Computed values

FePtPdNi in I-4m2, (100) surface, 7.6 Å film | r2SCAN | net moment: 1.25 μB/atom
DyLiSe2 (11-20) surface in R-3m, #166, 4.0 Å film | PBEsol+D3(BJ)+U | net moment: 1.24 μB/atom
MoW6 in Fmmm, #69, tantalum atom occupying a molybdenum lattice site, 25% Ta | PBEsol | density of states within about 0.4 eV of the Fermi level: 0.471 states/eV per atom
potassium hexafluoroiridate(V) in R-3m, #166, (11-20) surface plane, 3.8 Å film | HISS | largest spin moment on one atom: 1.192 μB
Ti2Ni2Zn3 in R-3m | MACE-MPA-0 (machine-learned potential) | energy of formation: -0.27 eV/atom
Cd7MgS8 in P3m1, #156, silver atom occupying a cadmium lattice site (site 2 of 3), 1 in 14 | WC (remark: doubtful) | net spin moment of the cell: 0.483 μB | largest spin moment on one atom: 0.094 μB
AlIn4P4Sb in Cm, #8 | r2SCAN | lattice constant a: 7.240 Å | lattice constant b: 4.215 Å | lattice constant c: 17.44 Å | density: 4.610 g/cm³ | mean distance to the nearest neighbour: 2.528 Å | mean distance from In to its 4 nearest neighbours: 2.610 Å
B6CLi in Amm2, #38, magnesium atom occupying a lithium lattice site, 1 in 8 | PBEsol (remark: doubtful) | net spin moment of the cell: 0.250 μB | largest spin moment on one atom: 0.016 μB
Ca2MoN3 in P-1, O substituting for N (site 2 of 3), 1 in 18 | HSE06 | computed gap between filled and empty levels: 0.000 eV
MoNi2Zn (1 1 0) surface in P4/mmm, #123, 11.1 Å film | r2SCAN | work function: 4.44 eV
hafnium diantimonide in I4/mcm, #140 | r2SCAN | energy of formation: -0.46 eV/atom
Ag3BiSe4 in I-42m | optPBE-vdW | density of states within about 0.4 eV of the Fermi level: 0.593 states/eV per atom